Simulation summary

r2SCAN run on Al₁₆Ir₁₉Si₂₆ [I4/mmm, tetragonal], neutral missing Ir atom finished: change in total cell magnetization due to one vacancy = 0.00 μB
r2SCAN run on Au₃Ca₈Si₁₂ [Amm2, orthorhombic] finished: volume = 21.8 Å³/atom